DFT results

Crystal  Space group  Case  Functional  Remark  Result
Pb₄GeTe₅  R3̄m, #166  (112̄0) face, 6.7 Å film  r2SCAN meta-GGA  -  nearest-neighbor distance averaged over all atoms 3.022 angstrom; distance between the top and bottom atomic planes of the slab 4.563 angstrom; minimum interatomic distance 2.898 angstrom
Ni₆PtFe₇  P4/mmm, #123  substitutional Mn impurity at the Fe site (site 1 of 4), 14.3% Mn  HSE06 hybrid DFT  doubtful: it relaxed to a cell whose proportions differ from the given one's by over 8%  near-Fermi-level density of states (DOS, window half-width ≈ 0.4 eV) 0.318 states/eV per atom; spin polarization near the Fermi level -28.46 %; net magnetic moment of the simulation cell (spin only) 29.3 Bohr magnetons; maximum spin magnetic moment on a single atom 4.173 Bohr magnetons
CaLaPdCu  Amm2  -  r2SCAN meta-GGA  -  unit-cell edge length a 4.419 angstrom; lattice parameter b 4.038 angstrom; unit-cell parameter c 10.99 angstrom
W2C  P-31m  Mg substituting for W, 1 in 18  r2SCAN meta-GGA  -  energy of substitution -0.05 eV